Computed values

Formula; Space group; Case; Method; Strain energy per atom [meV per atom]; Mean biaxial stress (tension positive) [GPa]
YFeCu; No. 74; +2% biaxial strain in (001), no Poisson relaxation; CHGNet 0.3.0 (machine-learned potential); 6.884; 3.217